{"formula": "amorphous HfO2 with 6.7 OH per nm²", "case": "reaction Hf(NMe2)4 → HfC8H24N4(H)* (in which the surface's O-H bond parts, with what it took from the surface in brackets; Hf(NMe2)4 = tetrakis(dimethylamido)hafnium) at a full inhibitor layer of octylphosphonic acid (bound by OctPO3H2 + OH* → PC8H17O3* + H* + H2O; 5.0 per nm²), 1.19 nm² cell, gas at 10 Pa", "xc": "transition-state theory on optB88-vdW//r2SCAN+rVV10", "remark": "not checked against measurements; from a constrained structure, not a true saddle; one patch of a glass that a learned potential made; the final products' energy is unknown; the reference layer relaxed to a lower form; with estimated vibrations", "lg(r_net / s⁻¹) per site, competing pathways excluded, T = 150 °C": -122.5, "lg(r_net / s⁻¹) per site, competing pathways excluded, T = 250 °C": -100.2, "lg(r_net / s⁻¹) per site, competing pathways excluded, T = 350 °C": -84.9}